Within r²SCAN ΔSCF on r²SCAN+rVV10 geometries, a surface O atom (bonded to H and Si, and to Hf of the adsorbate; donating an H bond to O; level with the adsorbate-free surface's top heavy atom) beside the adsorbed product of the step O-Hf(NEtMe)3* + N2H4 → O-Hf(NEtMe)2(NHNH2)* + HNEtMe (earlier: Hf(NEtMe)4 binds at O-H and loses NEtMe as HNEtMe) on α-cristobalite SiO2 (101) with silanol number α_OH = 4.9 nm⁻² (single silanols) (coverage 0.61 per nm²) (remark: its lab check passed, but had no case like this; the product may have lower forms) is found to have an O 1s core-level binding energy (CLBE, from the surface's pre-adsorption vacuum level, aligned to one measured peak) of 538.52 eV, an O 1s CLS relative to the substrate component of 0.55 eV, an initial-state contribution to the substrate-referenced oxygen 1s binding-energy shift of 0.62 eV and a final-state contribution to the O 1s core-level shift relative to the substrate peak of -0.07 eV.